r2SCAN run on YMoSi (P4/nmm) (remark: without LO-TO splitting) finished: top optical phonon = 347 cm-1
HSE06 run on Co2AlSi2 (P-3m1), +1% biaxial strain in the (0001) plane (remark: without LO-TO splitting) finished: top optical phonon = 445 cm-1
PBEsol run on YHfCu2 (P4/mmm) (remark: without LO-TO splitting) finished: top optical phonon = 166 cm-1
r2SCAN run on VRuIrPt (Pmmm) (remark: without LO-TO splitting) finished: top optical phonon = 226 cm-1
CHGNet 0.3.0 (machine-learned potential) run on CuInSSe (I212121), -1.5% uniaxial strain along [001] (remark: without LO-TO splitting) finished: top optical phonon = 227 cm-1
HSE06 run on Ag3Ga (Pm-3m), -0.8% (111) biaxial strain (remark: without LO-TO splitting) finished: top optical phonon = 162 cm-1
MACE-MPA-0 (machine-learned potential) run on Ca2GdO3 (P-3m1) (remark: not the ground state; without LO-TO splitting) finished: top optical phonon = 362 cm-1
HSE06 run on Au2ZnCl4 (I-42m) (remark: without LO-TO splitting) finished: top optical phonon = 274 cm-1
r2SCAN run on Ti5Pb (Cmmm) (remark: without LO-TO splitting) finished: top optical phonon = 282 cm-1
PET-OMat-S (machine-learned potential) run on TiNiSi4 (R-3m), uniaxial [11-20] strain of +1.5%, laterally clamped (remark: without LO-TO splitting) finished: top optical phonon = 384 cm-1
PBEsol run on EuOF (R-3m) (remark: without LO-TO splitting) finished: top optical phonon = 421 cm-1
PBEsol run on MgInCu3Ag (R3m) (remark: without LO-TO splitting) finished: top optical phonon = 297 cm-1
optB86b-vdW run on Mg2Al2S3Te2 (P-3m1) (remark: without LO-TO splitting) finished: top optical phonon = 550 cm-1
PBEsol run on SrScAs (P4/nmm) (remark: without LO-TO splitting) finished: top optical phonon = 284 cm-1
HISS run on B11 TiAg (P4/nmm) (remark: without LO-TO splitting) finished: top optical phonon = 328 cm-1
MACE-MPA-0 (machine-learned potential) run on Nb4Mo3Ru (Pmmm) (remark: without LO-TO splitting) finished: top optical phonon = 239 cm-1